Simulation summary

SnSi7C8 (C2, monoclinic), germanium at the carbon position (Ge_C) (site 1 of 4), 1-in-24 replacement
functional: PBEsol+D3
remark: doubtful: it includes the strain energy of another functional's geometry
ΔE_sub: 3.3 eV

AgIn3P2Te2 (P-4m2, tetragonal), germanium at the indium position (Ge_In) (next to 2 P and 2 Te), 1-in-12 replacement
functional: LDA
remark: doubtful: it includes the strain energy of another functional's geometry
ΔE_sub: 1.2 eV

W2TiSiC4 (P3m1, trigonal), germanium at the carbon position (Ge_C) (next to 4 W), 1-in-16 replacement
functional: WC
remark: doubtful: it includes the strain energy of another functional's geometry
ΔE_sub: 1.9 eV

Zn2SeTe (Cm, monoclinic), sulfur at the tellurium position (S_Te) (site 2 of 3), 1-in-9 replacement
functional: PBEsol
ΔE_sub: -0.7 eV

rubidium chromium hydride (Rb2CrH5) (P4/mmm, tetragonal), cobalt at the chromium position (Co_Cr), 1-in-4 replacement
functional: r2SCAN+rVV10
remark: not the ground state
ΔE_sub: 0.3 eV

Hf4PtPd intermetallic (P4/mmm, tetragonal), zinc at the platinum position (Zn_Pt), 1-in-4 replacement
functional: PBEsol
ΔE_sub: 1.8 eV

W2MoS4Se2 (P-6m2, hexagonal), chromium at the molybdenum position (Cr_Mo), 1-in-4 replacement
functional: PBEsol
remark: doubtful: it includes the strain energy of another functional's geometry
ΔE_sub: 0.6 eV

Ba2MgBi2 intermetallic (C2/c, monoclinic), sodium at the magnesium position (Na_Mg), 1-in-6 replacement
functional: PBEsol
ΔE_sub: 0.7 eV

IrRhNiAl3 intermetallic (P3m1, trigonal), silicon at the aluminum position (Si_Al) (next to 3 Ir, 2 Ni and 3 Rh), 1-in-18 replacement
functional: r2SCAN+SOC
remark: doubtful: it includes the strain energy of another functional's geometry
ΔE_sub: 0.9 eV

B4N3P (Amm2, orthorhombic), silicon at the phosphorus position (Si_P), 1-in-8 replacement
functional: HSE06
remark: doubtful: it includes the strain energy of another functional's geometry
ΔE_sub: 3.0 eV

CaLa2Ir intermetallic (R3m, rhombohedral), strontium at the lanthanum position (Sr_La) (site 1 of 2), 1-in-14 replacement
functional: HSE06
ΔE_sub: 0.7 eV

titanium indium sulfide (Ti3InS6) (R-3, rhombohedral), aluminum at the indium position (Al_In), 1-in-4 replacement
functional: PBEsol
ΔE_sub: 0.0 eV

copper gold fluoride (CuAuF5) (C2/c, monoclinic), chlorine at the fluorine position (Cl_F) (next to 1 Au), 1-in-20 replacement
functional: rVV10
ΔE_sub: 1.1 eV

beryllium telluride (BeTe) (R-3m, rhombohedral), bismuth at the tellurium position (Bi_Te), 1-in-26 replacement
functional: LDA
remark: doubtful: it includes the strain energy of another functional's geometry
ΔE_sub: 1.9 eV

CaCuBN (P4/nmm, tetragonal), lead at the calcium position (Pb_Ca), 1-in-8 replacement
functional: r²SCAN
ΔE_sub: 4.6 eV

scandium molybdenum oxide (Sc3MoO6) (R-3, rhombohedral), hafnium at the scandium position (Hf_Sc), 1-in-12 replacement
functional: HSE06
ΔE_sub: 1.7 eV

GeS2 (Fdd2, orthorhombic), tungsten at the germanium position (W_Ge) (site 2 of 2), 1-in-12 replacement
functional: MACE-MPA-0 (machine-learned potential)
remark: doubtful: it relaxed to a cell whose proportions differ from the given one's by over 8%
ΔE_sub: 0.4 eV

scandium carbide (Sc5C) (R-3m, rhombohedral), oxygen at the carbon position (O_C), 1-in-4 replacement
functional: MACE-MPA-0 (machine-learned potential)
ΔE_sub: -5.3 eV

La2IrAu3Al4 intermetallic (C222, orthorhombic), silver at the gold position (Ag_Au) (4-fold site), 1-in-9 replacement
functional: PBEsol
ΔE_sub: 0.8 eV

Sr2CaCu2 intermetallic (P4/mbm, tetragonal), lanthanum at the calcium position (La_Ca), 1-in-6 replacement
functional: r²SCAN
ΔE_sub: 0.2 eV

IrN2 (P21/c), Te substituting for Ir, 1 in 16
functional: LDA
remark: doubtful: it includes the strain energy of another functional's geometry
ΔE_sub: 3.4 eV

PbSe2 (I4/mcm), Bi substituting for Se, 1 in 16
functional: PET-OMat-S (machine-learned potential)
ΔE_sub: 1.0 eV

Na2CoF2Cl2 (C2/m), Se substituting for Cl, 1 in 8
functional: PBEsol
ΔE_sub: 1.9 eV

CsCl-type RuAl, yttrium at the ruthenium position (Y_Ru), 1-in-16 replacement
functional: r2SCAN+SOC
ΔE_sub: 1.7 eV

strontium zinc phosphide (Sr2Zn2P3) (P-1, triclinic), lead at the phosphorus position (Pb_P) (4-fold site), 1-in-12 replacement
functional: PBEsol
ΔE_sub: 2.4 eV

cadmium mercury telluride (Cd4Hg3Te7) (R3m, rhombohedral), magnesium at the cadmium position (Mg_Cd) (site 3 of 4), 1-in-12 replacement
functional: r2SCAN+rVV10
remark: doubtful: it includes the strain energy of another functional's geometry
ΔE_sub: -1.0 eV

monoclinic WO3 (P21/c), Re substituting for W (site 1 of 2), 1 in 8
functional: MS1
remark: doubtful: it includes the strain energy of another functional's geometry
ΔE_sub: 2.8 eV

CV2 (P-3m1, trigonal), indium at the vanadium position (In_V), 1-in-18 replacement
functional: PET-MAD-S 1.6 (machine-learned potential)
ΔE_sub: 3.4 eV

L12 Pd3Sn, bismuth at the palladium position (Bi_Pd), 1-in-24 replacement
functional: HSE06
remark: doubtful: it includes the strain energy of another functional's geometry
ΔE_sub: 1.9 eV

CoPtZn2 intermetallic (P4/mmm, tetragonal), nickel at the zinc position (Ni_Zn), 1-in-16 replacement
functional: SevenNet-l3i5 (machine-learned potential)
ΔE_sub: 0.7 eV

gamma-Ti3O5, silicon at the oxygen position (Si_O) (site 1 of 3), 1-in-20 replacement
functional: r²SCAN
ΔE_sub: 8.6 eV

CaAu6Zn6 intermetallic (C2/m, monoclinic), silver at the zinc position (Ag_Zn) (site 2 of 2), 1-in-12 replacement
functional: SOGGA
remark: doubtful: it includes the strain energy of another functional's geometry
ΔE_sub: 0.5 eV